Compound; Symmetry; Case; Functional; Remark; Result
MoP; P-6m2; free-standing 1.12 nm thick (10-10) film, 8 atomic layers, unlike faces with the top one P-terminated; PBEsol on rescaled r²SCAN geometries; -; density of states at the Fermi level 0.699 states/(eV atom)
otherwise hydrogen-covered silicon (001)-(2×1) surface; -; "reaction SiH2Cl* → SiH* + HCl(g) (elimination from an adsorbed fragment; the group's Cl leaves with one of its own H atoms) at the two atoms of one dimer (Si-SiH2Cl and Si-H), surface supercell of 2.36 nm²"; HSE06-D3(BJ)//r²SCAN+rVV10; not checked against measurements; "energy change of reaction, final state = separated products 2.78 eV; surface reaction energy excluding product desorption 2.49 eV; ΔE_des of the gaseous product 0.28 eV"
α-AlF3(01-12) with one added AlF3 unit; -; ligand transfer F* + Al(CH3)3 → CH3* + AlF(CH3)2, which hands CH3 to the added Al atom (originally bonded to 5 F), 1.92 nm² cell; r²SCAN+rVV10; -; equilibrium length of the newly formed C-Al bond in the optimized product structure 1.91 Å
tetragonal P42/nmc ZrO2 with Y and Ta substituting 12.5% and 12.5% of the cations, respectively; -; no applied stress, one SQS realization with cell contents Zr24Y4Ta4O64; r²SCAN+rVV10; this method missed its lab check; "mean static dielectric constant at fixed strain 35.6; lowest eigenvalue of the clamped static dielectric tensor 23.5; intermediate principal static dielectric constant (strain-clamped) 41.3; maximum principal value of the clamped static dielectric tensor (constant strain) 42.1"
periclase (magnesium oxide); -; P replacing O (PO), μ_tot(q = +2) = 1 μB, μ_tot(q = +1) = 2 μB; DD-r²SCAN; one charge is never the lowest (negative U); "mass-weighted displacement ΔQ between charge states +2 and +1 5.08 amu^½ Å; largest shift in atomic position between the relaxed +2 and +1 charge states 0.78 Å"
non-crystalline Al2O3 with 7.2 surface OH groups per square nanometer; -; "reaction O-H* + MoOCl4 → O-MoOCl3* + HCl at a full inhibitor layer of acetic acid (bound by AcOH + OH* → C2H3O2* + H2O; 5.4 per nm²), supercell area of 1.11 nm²"; optB88-vdW//r²SCAN+rVV10; "not checked against measurements; one patch of a glass that a learned potential made; the reference layer relaxed to a lower form; the slab has a lower form"; "apparent activation energy relative to the separated reactants 1.88 eV; activation barrier from the adsorbed state 2.88 eV; ΔE‡ shift of the TS level by the inhibitor (inhibited − uninhibited, best site on each) 3.08 eV; ΔE, separated reactants → adsorbed products 0.52 eV; reaction energy to the fully separated products, referenced to the separated reactants 0.90 eV"
Al0.75Sc0.25N in the flat-layer P6_3/mmc-type hexagonal structure (planarity imposed), 8.33% of cation sites occupied by Ga; -; Al32Sc12Ga4N48 SQS supercell, one configuration, coherent with wurtzite (0001) at -3% biaxial strain; r²SCAN+rVV10; -; "V/N_cation 19.98 Å³; unit-cell c/a ratio 1.510; σ∥ (mean in-plane stress, tensile positive) -49.1 GPa"
amorphous In-Zn oxide (In:Zn = 1:2); -; "O atom (bonded to 3 In and 1 Zn; 2.43 Å from the defect) at an O vacancy holding two H (charge +2; as one H on metal and a hydroxyl; the missing O was bonded to 2 In and 2 Zn; nearest metals Zn at 2.0 Å, In at 2.1 Å, In at 2.6 Å, Zn at 3.0 Å and Zn at 3.0 Å)"; LAK on r²SCAN geometries; "such values missed their lab check; a learned potential made the glass"; ¹⁷O C_Q 2.69 MHz